Computed values

The initial uptake of SnCl4 with no inhibitor on bare Ge(100), with buckled dimers (p(2×2)) versus amorphous SiO2 with 4.1 OH per nm² (precursor at 10 Pa) was studied in transition-state theory on r2SCAN+rVV10 (no better than guessing on published processes) (remark: this method missed its lab check on sticking probabilities; first steps on ideal surfaces, not a film's selectivity; one patch of a glass that a learned potential made; the slab has a lower form; this approach missed its lab check on selectivity; uptake on SiO2 may be too low; uptake on bare Ge may be too high), where its log10 of the uptake rate on bare Ge over that on SiO2 (250 °C) equals 4.3, its log10 of the uptake rate on bare Ge over that on SiO2 (400 °C) equals 4.3 and its log10 of the uptake rate on bare Ge over that on SiO2 (550 °C) equals 4.2.